Computed values

Calculations on ZnB4O7 (#63) with HSE yield an electronic part of the relative permittivity (εel) of 3.06, a n of 1.75, an optical birefringence of 0.027, a below-gap reflectance of 0.074 and an electronic dipole polarizability of 8.80 Å³ per formula unit.